Computed values

Compound; Case; Method; Remark; Result
bare W(110); "reaction Hf(NMe2)4 → Hf(NMe2)3* + NMe2* (Hf(NMe2)4 = tetrakis(dimethylamido)hafnium) at a full inhibitor layer of 1-hexene (bound by BuCHCH2 → C6H11* + ½ H2; 3.4 per nm²), 1.48 nm² cell"; optB88-vdW//r²SCAN+rVV10; "not checked against measurements; from a constrained structure, not a true saddle"; "TS energy relative to separated reactants 2.74 eV; energy barrier with respect to the adsorbed state 3.88 eV; transition-state destabilization by the inhibitor (positive if raised), inhibited minus uninhibited surface at their respective best sites 5.70 eV"
pristine (100) surface of TiN; "reaction [C6H5O]* + Ru(tmm)(CO)3 → [C6H5O]Ru(tmm)(CO)2* + CO (Ru(tmm)(CO)3 = tricarbonyl(trimethylenemethane)ruthenium) at a full inhibitor layer of phenol (bound by phenol → C6H5O* + ½ H2; 5.6 per nm²), surface cell area 1.78 nm²"; r²SCAN+rVV10; "not checked against measurements; from a constrained structure, not a true saddle; other bonds change too"; "TS energy relative to separated reactants 11.32 eV; energy barrier with respect to the adsorbed state 11.73 eV"
native oxide of molybdenum, modeled as amorphous MoO3 with 4.1 OH per nm²; "reaction O-H* + HfCl4 → O-HfCl3* + HCl at a full inhibitor layer of bis(dimethylamino)dimethylsilane (bound by SiMe2(NMe2)2 + H* → SiC4H12N* + C2H7N; 2.0 per nm²), surface cell area 1.46 nm²"; r²SCAN+rVV10; "not checked against measurements; from a constrained structure, not a true saddle; one patch of a glass that a learned potential made; the products lie above the transition state; the top may be a constrained point on the way into the layer"; "TS energy relative to separated reactants -0.73 eV; transition-state destabilization by the inhibitor (positive if raised), inhibited minus uninhibited surface at their respective best sites -0.05 eV"
Ru(0001), with a quarter layer of O in hcp hollows (2×2); "reaction HfCl4 → HfCl3* + Cl* at a full inhibitor layer of (dimethylamino)trimethylsilane (bound by SiMe3(NMe2) → SiC3H9* + C2H6N*; 1.1 per nm²), 1.76 nm² cell"; rev-vdW-DF2//r²SCAN+rVV10; not checked against measurements; "TS energy relative to separated reactants -1.54 eV; energy barrier with respect to the adsorbed state 0.26 eV; transition-state destabilization by the inhibitor (positive if raised), inhibited minus uninhibited surface at their respective best sites 0.36 eV; E(adsorbed products) − E(separated reactants) -1.58 eV"